| Compound | System | Functional | Remark | Result |
|---|---|---|---|---|
| amorphous-phase Y2Si2O7 | one Ar atom, at one cell's bottleneck, in a ring of 3 Y, 2 Si and 5 O atoms, centred 1.37 Å from the nearest atom of the undisturbed glass, closest contact Ar to O 2.49 Å, at the transition state | r2SCAN+rVV10 | a learned potential made the glass; bonds of the glass change | harmonic wavenumber of the guest with the glass held still (highest mode) 310 cm-1; harmonic wavenumber of the guest with the glass held still (2nd highest mode) 230 cm-1 |
| amorphous-phase GeS2 | one N2 molecule, solute at rest in its lowest-energy site in one amorphous cell, centred 3.3 Å from the nearest atom of the solute-free host, minimum solute–host separation r(N–Ge) = 2.98 Å | r2SCAN+rVV10 | a learned potential made the glass | harmonic wavenumber of the guest with the glass held still (highest mode) 2480 cm-1; harmonic wavenumber of the guest with the glass held still (2nd highest mode) 150 cm-1; harmonic wavenumber of the guest with the glass held still (3rd highest mode) 130 cm-1; harmonic wavenumber of the guest with the glass held still (4th highest mode) 110 cm-1; harmonic wavenumber of the guest with the glass held still (5th highest mode) 100 cm-1; harmonic wavenumber of the guest with the glass held still (6th highest mode) 80 cm-1 |
| amorphous-phase SnO2 | one Kr atom, at one cell's bottleneck, in a ring of 5 Sn and 5 O atoms, centred 1.64 Å from the nearest atom of the undisturbed glass, closest contact Kr to O 2.59 Å, at the transition state | r2SCAN+rVV10 | a learned potential made the glass; bonds of the glass change | harmonic wavenumber of the guest with the glass held still (highest mode) 220 cm-1; harmonic wavenumber of the guest with the glass held still (2nd highest mode) 200 cm-1 |
| amorphous-phase Nb2O5 | one N2 molecule, at one cell's bottleneck, in a ring of 6 Nb and 6 O atoms, centred 1.72 Å from the nearest atom of the undisturbed glass, closest contact N to O 2.41 Å, at the transition state | r2SCAN+rVV10 | a learned potential made the glass | harmonic wavenumber of the guest with the glass held still (highest mode) 2450 cm-1; harmonic wavenumber of the guest with the glass held still (2nd highest mode) 350 cm-1; harmonic wavenumber of the guest with the glass held still (3rd highest mode) 310 cm-1; harmonic wavenumber of the guest with the glass held still (4th highest mode) 240 cm-1; harmonic wavenumber of the guest with the glass held still (5th highest mode) 160 cm-1 |
| amorphous-phase InGaZnO4 | one Ne atom, at one cell's bottleneck, in a ring of 1 Ga, 1 In, 2 Zn and 4 O atoms, centred 1.48 Å from the nearest atom of the undisturbed glass, closest contact Ne to O 2.21 Å, at the transition state | r2SCAN+rVV10 | a learned potential made the glass; bonds of the glass change | harmonic wavenumber of the guest with the glass held still (highest mode) 410 cm-1; harmonic wavenumber of the guest with the glass held still (2nd highest mode) 230 cm-1 |
| borosilicate glass with a 4:15 molar ratio of boron to silicon (model composition Si30B8O72) | one CO2 molecule, solute at rest in its lowest-energy site in one amorphous cell, centred 2.85 Å from the nearest atom of the solute-free host, minimum solute–host separation r(C–O) = 2.86 Å | r2SCAN+rVV10 | the glass is a bond-switching model | harmonic wavenumber of the guest with the glass held still (highest mode) 2410 cm-1; harmonic wavenumber of the guest with the glass held still (2nd highest mode) 1350 cm-1; harmonic wavenumber of the guest with the glass held still (3rd highest mode) 640 cm-1; harmonic wavenumber of the guest with the glass held still (4th highest mode) 630 cm-1; harmonic wavenumber of the guest with the glass held still (5th highest mode) 150 cm-1; harmonic wavenumber of the guest with the glass held still (6th highest mode) 80 cm-1 |
| amorphous-phase As2Se3 | one Ar atom, transition state at a single cell's bottleneck: centre to nearest atom of the empty glass 2.2 Å, shortest guest–glass separation Ar···As 2.95 Å | r2SCAN+rVV10 | a learned potential made the glass; the top is approximate, as no saddle converged | harmonic wavenumber of the guest with the glass held still (highest mode) 190 cm-1; harmonic wavenumber of the guest with the glass held still (2nd highest mode) 90 cm-1 |
| amorphous-phase La2Hf2O7 | one H2O molecule, solute at rest in its lowest-energy site in one amorphous cell, centred 2.39 Å from the nearest atom of the solute-free host, minimum solute–host separation r(H–O) = 1.41 Å | r2SCAN+rVV10 | a learned potential made the glass; for the intact gas, which may also react with the glass; a lower site may be missing | harmonic wavenumber of the guest with the glass held still (highest mode) 3240 cm-1; harmonic wavenumber of the guest with the glass held still (2nd highest mode) 2060 cm-1; harmonic wavenumber of the guest with the glass held still (3rd highest mode) 1590 cm-1; harmonic wavenumber of the guest with the glass held still (4th highest mode) 1290 cm-1; harmonic wavenumber of the guest with the glass held still (5th highest mode) 900 cm-1; harmonic wavenumber of the guest with the glass held still (6th highest mode) 760 cm-1 |
| amorphous-phase MgSiO3 | one Ar atom, at one cell's bottleneck, in a ring of 2 Mg, 4 Si and 6 O atoms, centred 1.75 Å from the nearest atom of the undisturbed glass, closest contact Ar to O 2.41 Å, at the transition state | r2SCAN+rVV10 | a learned potential made the glass | harmonic wavenumber of the guest with the glass held still (highest mode) 350 cm-1; harmonic wavenumber of the guest with the glass held still (2nd highest mode) 180 cm-1 |
| hydrogenated amorphous silicon carbonitride (SiCN:H) with 21% H (modelled as Si46N32C26H28) | one H2O molecule, at one cell's bottleneck, in a ring of 8 Si, 4 C and 4 N atoms, centred 1.68 Å from the nearest atom of the undisturbed glass, closest contact H to N 1.52 Å, at the transition state | r2SCAN+rVV10 | the glass is a bond-switching model; for the intact gas, which may also react with the glass | harmonic wavenumber of the guest with the glass held still (highest mode) 3770 cm-1; harmonic wavenumber of the guest with the glass held still (2nd highest mode) 2880 cm-1; harmonic wavenumber of the guest with the glass held still (3rd highest mode) 1540 cm-1; harmonic wavenumber of the guest with the glass held still (4th highest mode) 990 cm-1; harmonic wavenumber of the guest with the glass held still (5th highest mode) 710 cm-1; harmonic wavenumber of the guest with the glass held still (6th highest mode) 410 cm-1 |
| amorphous-phase ZrO2 | one triplet O2 molecule, at one cell's bottleneck, in a ring of 5 Zr and 5 O atoms, centred 1.09 Å from the nearest atom of the undisturbed glass, closest contact O to O 2.15 Å, at the transition state | r2SCAN+rVV10 | a learned potential made the glass; bonds of the glass change; the search can miss sites where the gas takes an electron or reacts; for the intact gas, which may also react with the glass; the gas is partly an ion, which semilocal DFT favours; some of the gas's spin passes to the glass; one of the path's saddles is unconfirmed, so the barrier may be too low; a lower path may be missing | harmonic wavenumber of the guest with the glass held still (highest mode) 1210 cm-1; harmonic wavenumber of the guest with the glass held still (2nd highest mode) 520 cm-1; harmonic wavenumber of the guest with the glass held still (3rd highest mode) 280 cm-1; harmonic wavenumber of the guest with the glass held still (4th highest mode) 270 cm-1; harmonic wavenumber of the guest with the glass held still (5th highest mode) 240 cm-1 |
| amorphous-phase Ta2O5 | one triplet O2 molecule, at rest in the lowest-energy site of one cell, centered 3.24 Å from the nearest atom of the pristine glass, shortest O–O contact 2.95 Å | r2SCAN+rVV10 | a learned potential made the glass; the search can miss sites where the gas takes an electron or reacts | harmonic wavenumber of the guest with the glass held still (highest mode) 1630 cm-1; harmonic wavenumber of the guest with the glass held still (2nd highest mode) 100 cm-1; harmonic wavenumber of the guest with the glass held still (3rd highest mode) 80 cm-1; harmonic wavenumber of the guest with the glass held still (4th highest mode) 70 cm-1; harmonic wavenumber of the guest with the glass held still (5th highest mode) 60 cm-1; harmonic wavenumber of the guest with the glass held still (6th highest mode) 40 cm-1 |